Calculations on C on O's site in HfO2 in Pca21 (charge -1, spin 1/2, on the O site with 4 Hf at a mean 2.18 Å, about C1 symmetry, nucleus: Hf with 6 O at 2.05 to 2.26 Å and 1 C at 2.13 Å, 2.13 Å from the atom with the most spin) with PBEsol on HSE06 geometries (remark: the electron may be partly the host's own; the isotropic part lacks core polarization) yield an isotropic component of the ¹⁷⁷Hf hyperfine tensor of 9.88 MHz and an axial part (A∥ − A_iso)/2 of the ¹⁷⁷Hf hyperfine tensor of 3.00 MHz.